First-principles data

free-standing ZrO2 slab (parent phase: polar orthorhombic Pca21, orientation: (001), cation layers: 3), [001] polar axis, 1×2 in-plane supercell, 1 extra O²⁻ on the positive surface and 1 missing from the negative surface per 53 Å²
functional: one-shot HSE06 on r²SCAN+rVV10 orbitals and geometries
remark: not checked against measurements; it may have no barrier to the lower form; rough, as the bare film leaves this phase; only metastable
surface charge-pair formation energy E_f with respect to the clean film (per pair, negative when favoured): 3.305 eV